DFT results

With rVV10, we obtain for NbMoS4 (No. 6) (remark: doubtful: the cell and its end members may not have kept one structure) a ΔE_mix vs. R3m MoS2 and R3m NbS2 of 4.658 meV/atom.